Simulation summary

SCAN+rVV10 predicts that Zn3HgBeS5 (Imm2, no. 44) has an energy of formation of -0.8 eV per atom.
r2SCAN gives TiMnF6 (Fm-3m, no. 225) (remark: doubtful) a mean electron mass of 3.53 electron masses.